Formula & Symmetry & Theory & Self-trapped hole (STH) level above E$_{v}$ [eV] & Hole self-trapping energy [eV] \\
\hline
orthorhombic yttrium(III) fluoride & - & r²SCAN & 4.24 & 1.57 \\
monoclinic magnesium diarsenate & P2$_{1}$/c & r²SCAN & 2.42 & 0.95 \\
tetragonal TlBaCaY(C$_{2}$O$_{4}$)$_{4}$·8H$_{2}$O & I$\bar{4}$ & r2SCAN+rVV10 & 2.65 & 1.13 \\
MgCl2·2H2O & C2/m & r2SCAN+rVV10 & 2.88 & 0.96 \\
monoclinic Na$_{6}$(BO$_{4}$)(BO$_{3}$) & P2$_{1}$ & r²SCAN & 3.26 & 1.49 \\
orthorhombic BiV$_{3}$O$_{9}$ & C222$_{1}$ & r²SCAN & 1.39 & 0.57 \\
rhombohedral HoPaO$_{4}$ & R$\bar{3}$m & r²SCAN & 1.59 & 0.50 \\
monoclinic calcium monoaluminate & P2$_{1}$/m & r²SCAN & 2.30 & 0.69 \\
orthorhombic CsRb$_{5}$Mg$_{5}$Br$_{2}$Cl$_{14}$ & Cmc2$_{1}$ & r2SCAN+rVV10 & 2.71 & 1.07 \\
orthorhombic Ca$_{2}$Sc$_{2}$O$_{5}$ & Pnma & r²SCAN & 1.40 & 0.43 \\
hexagonal BaTm$_{2}$O$_{4}$ & P$\bar{6}$ & r²SCAN & 1.92 & 0.67 \\
rhombohedral Li$_{2}$TaNbO$_{6}$ & R3 & r²SCAN & 2.12 & 0.75 \\